When Si is calculated with DFT (PBEsol), the εs is 13.4. In experiments on it, the static permittivity is 11.7 (diamond).